DFT results

Compound	Symmetry	Case	Functional	Remark	Result
TaPd	R$\bar{3}$m	-	EAM (force field)	-	total energy with respect to the P4/nmm structure 104.2 meV per atom
In$_3$Al$_2$P$_2$N$_2$As	Pm	+1% [001] uniaxial strain	GGA-PBEsol	-	V/N 19.4 A^3/atom
Al$_5$SiTe$_4$	I4/m	-	GGA-PBEsol	-	formation energy -0.15 eV atom⁻¹
C$_{14}$N$_2$H$_6$TeSe	P1	-	mTASK	doubtful	direction-averaged hole mass m$_h$ (harmonic mean) 0.507 m_0
Pb$_6$H$_{18}$F$_2$N$_2$Pd	C2/m	-	HSE	-	calculated lowest direct bandgap 2.255 eV
Pb$_5$SnS$_3$Te$_3$	P3m1	ε = +2.4% along [0001], all other strain components zero	PET-OMAD-S (machine-learned potential)	-	strain energy 2.926 meV per atom; tension-positive uniaxial stress 1.346 GPa
ordered CuCo$_2$Sn$_{0.75}$Si$_{0.25}$	R$\bar{3}$m	at 8 gigapascals	GGA-PBEsol	-	total magnetic moment per atom 0.02 μB/atom
CsLiHgTe$_2$	I$\bar{4}$m2	-	LDA	-	electron effective mass m* 0.10 m_0
Nb7Ni	R-3m	-	vdW-DF2	-	DOS within ~0.4 eV of E$_F$ 1.004 states/eV per atom
TaW$_7$	Cmmm	-	HSE	without LO-TO splitting	ω$_{max}$(Γ) 230 cm-1
LaYSi$_2$O$_7$	C2/m	C2-type order, 67% pairs of dissimilar atoms	GGA-PBEsol	-	formation energy -3.31 eV atom⁻¹
TaWHf$_2$C$_4$	C2/m	-	GGA-PBEsol	-	lowest zone-center optical phonon frequency (negative if imaginary) 102.0 cm-1
Ba2PtCuSb2	P-6m2	-3% biaxial strain in the (0001) plane	r²SCAN	-	strain along the (0001) plane normal 2.002 %
RhCo3Ag3Cu	P-4m2	-	GGA-PBEsol	-	total magnetic moment per atom 0.74 μB/atom
PdNb$_2$S$_6$	C2/m	(010) biaxial strain, ε$_∥$ = +2.4%, ε$_⊥$ = 0	r²SCAN+D3(BJ)	-	DOS within ~0.2 eV of E$_F$ 0.143 states/eV per atom; strain energy 8.367 meV per atom; mean in-plane stress σ$_∥$ (positive = tensile) 2.735 GPa
W$_3$Ti$_2$Si$_2$C$_7$	R3m	+1% [0001] uniaxial strain	r²SCAN	-	calculated bandgap 0.00 eV
ordered AlP$_{0.5}$As$_{0.5}$	R3m	-	GGA-PBEsol	doubtful: it relaxed to a cell whose proportions differ from the given one's by over 8%	formation energy -0.50 eV atom⁻¹
Mn$_4$NiAl$_5$	P4/mmm	-	WC	-	DOS within ~0.2 eV of E$_F$ 0.520 states/eV per atom; spin polarization P close to the Fermi level -30.17 %; maximum spin magnetic moment on a single atom 2.415 μB
V$_8$Ru$_3$Pd	P4/mmm	-	GGA-PBEsol	-	transverse acoustic velocity v$_T$ in polycrystalline form 3.118 km/s; Θ$_D$ (elastic) 441.9 K
Na$_3$Mn$_2$BiO$_6$	C2	-	SevenNet-0 (machine-learned potential)	-	G$_H$ 38.83 GPa; Young's modulus (Voigt–Reuss–Hill average) 99.56 GPa; ν (Hill average) 0.282; polycrystalline longitudinal sound velocity 4.933 km/s; transverse acoustic velocity v$_T$ in polycrystalline form 2.718 km/s; Θ$_D$ (elastic) 386.2 K
CoPt3	P4/nmm	-	HSE	doubtful: it relaxed to a cell whose proportions differ from the given one's by over 8%	calculated bandgap 0.00 eV
MgSiS$_3$	C2/c	-	HSE	-	calculated bandgap 3.13 eV
MgCuZn$_2$Se$_4$	I$\bar{4}$2m	+2% [100] uniaxial strain	mBEEF	-	calculated bandgap 0.00 eV
HCoOCl	P63mc	spins parallel	GGA-PBEsol	-	V/N 12.0 A^3/atom